First-principles data

MnPSeS2, 2D sheet; SevenNet-l3i5 (machine-learned potential) (remark: not the ground state; doubtful: the cell and its end members may not have kept one structure); mixing energy relative to isostructural MnPSe3 and MnPS3 sheets 6.381 meV/atom
ordered MnPSe0.5S2.5, 2D sheet; DFT-PBEsol (remark: not the ground state; doubtful: the cell and its end members may not have kept one structure); mixing energy relative to isostructural MnPSe3 and MnPS3 sheets 2.597 meV/atom
Mn2P2Se5S, sheet; DFT-PBEsol (remark: not the ground state; doubtful: the cell and its end members may not have kept one structure); mixing energy relative to isostructural MnPSe3 and MnPS3 sheets 2.212 meV/atom